Q: What does r2SCAN shifted to the HSE06 gap+SOC give for ZnBeTe2 [R3m, #160]?
A: The calculated absorption onset energy minus bandgap is 0.66 eV, the direct absorption onset at α = 10 μm⁻¹ is 3.68 eV, the α_dir(589 nm) is 0.00 per μm and the theoretical maximum power conversion efficiency of a 0.5 μm thick solar cell from direct absorption is 4.3 %.

Q: What does r2SCAN+rVV10 give for AsPO4 [P21/m]?
A: The formation energy relative to the convex hull is 23 meV/atom, the cohesive energy of the solid is 4.89 eV per atom and the mass density is 3.74 g/cm3.

Q: What does r2SCAN+rVV10 shifted to the HSE06 gap give for PbOsBr6 [C2/c, #15]?
A: The static refractive index n(0) is 2.52, the ε_∞ is 6.34, the index of refraction at 589 nm is 2.97, the long-wavelength birefringence is 0.161, the 589 nm birefringence is 0.817 and the direct absorption onset at α = 1 μm⁻¹ is 1.57 eV.

Task: estimate the r2SCAN+rVV10 result for C20H8CoN6S8 [P-1, #2].
Answer: principal component of the electric field gradient at the cobalt site 7.00 ×10²¹ V/m², EFG asymmetry parameter η at the Co site 0.76, abs(C_Q) for Co 71.1 MHz and max. NQR freq. (Co) 14.3 MHz

Task: estimate the r2SCAN+rVV10 result for Sr3Au4Bi4 [Immm].
Answer: ε_2 at 0.5 eV excluding the intraband (Drude) term 22, ε_2 at 0.75 eV excluding the intraband (Drude) term 30, ε_2 at 1 eV excluding the intraband (Drude) term 24, ε_2 at 1.25 eV excluding the intraband (Drude) term 17, ε_2 at 1.5 eV excluding the intraband (Drude) term 16 and ε_2 at 2 eV excluding the intraband (Drude) term 18

Task: estimate the r²SCAN result for SrPd8P2 [C2/m, #12].
Answer: real permittivity ε′ at 633 nm -4.1 and imaginary part of the dielectric constant at a wavelength of 633 nm 19

Task: estimate the r²SCAN result for Cu4AuZn4 [I4/mmm, #139].
Answer: formation energy -0.10 eV per atom

Task: estimate the r²SCAN result for Ta5NbPt2 [P-4m2].
Answer: reflectivity (450 nm) 67 %, reflectivity (550 nm) 62 %, reflectivity (633 nm) 62 % and reflectivity (650 nm) 62 %

Q: What does r²SCAN give for Sc2GeSb [Cmcm]?
A: The lightness in the CIE L*a*b* color space is 74, the CIELAB a* is -2, the b* (CIELAB color) is 1 and the metric chroma C*_ab is 3.

Q: What does r²SCAN give for YPd15Sb4 [P4/mmm, #123]?
A: The worst-axis resistivity scaling figure of merit ρ_0 × λ is 58.2 ×10⁻¹⁶ Ω m².

Task: estimate the r²SCAN result for Ca4IrZn [C2/c, #15].
Answer: average net Bader charge per Ca atom 1.17 e, average net Bader charge per Ir atom -2.44 e and average net Bader charge per Zn atom -2.25 e

Q: What does r2SCAN+rVV10 give for GdInTe2 [R-3m, #166]?
A: The average net Bader charge per Gd atom is 1.71 e, the average net Bader charge per In atom is 0.56 e and the average net Bader charge per Te atom is -1.14 e.